Calculated properties

DFT (r2SCAN) gives As for Si in plane 4 (site 1, with 2 Ge and 2 Si as neighbours) at a contact of amorphous Ti0.50(Si,Ge)0.50 on Si0.5Ge0.5, wide sample 3 a volume change on adding the dopant of 2.98 Å^3, a post-dopant-removal residual energy of 0.00028 eV and an absolute value of the volume change that persists after the dopant is removed of 0.35 Å^3.
HSE06 with spin–orbit coupling gives the Si0.5Ge0.5/amorphous Ti0.33(Si,Ge)0.67 interface (sample 4) with S in place of Si at site 2 of layer 3 (neighboring atoms: 1 Ge and 3 Si) a segregation energy E_seg from the bulk of -1.25 eV and a change in electron barrier height (ΔΦB,n) of -0.201 eV.